formula	system	method	result
gas-phase pre-insertion complex of NiCl2 and SiF2 leading to Ni(SiClF2)Cl	triplet electronic state	ωB97X-D3(BJ)	Ni-Cl distance (bond that the reaction breaks) 2.30 Å; Ni-Cl Mayer bond order (bond that the reaction breaks) 0.58; Ni-Si distance (bond that the reaction forms) 2.73 Å; Ni-Si Mayer bond order (bond that the reaction forms) 0.07; Si-Cl distance (bond that the reaction forms) 2.35 Å; Si-Cl Mayer bond order (bond that the reaction forms) 0.66
intermediate of the gas-phase abstraction NiCl2 + GeH3 → NiCl + GeH3Cl	doublet (S = 1/2), with the breaking bond not yet broken and the forming bond already formed	ωB97X-D3(BJ)	Ni-Cl distance (bond that the reaction breaks) 2.20 Å; Ni-Cl Mayer bond order (bond that the reaction breaks) 0.53; Ge-Cl distance (bond that the reaction forms) 2.25 Å; Ge-Cl Mayer bond order (bond that the reaction forms) 0.73
gas-phase conversion of NiCl2 to Ni(OOH)Cl via protonolysis by H2O2 with release of HCl	-	ωB97X-D3(BJ)	Ni-Cl distance (reacting bond in the first reactant) 2.07 Å; Ni-Cl Mayer bond order (reacting bond in the first reactant) 1.15; Hirshfeld charge on the Ni in the first reactant 0.41 e; H-O distance (reacting bond in the second reactant) 0.97 Å; H-O Mayer bond order (reacting bond in the second reactant) 0.98